Simulation summary

## Rh₃Cu₄ (space group I4/mmm)
DFT (r2SCAN) results
calculated energy gap: 0.00 eV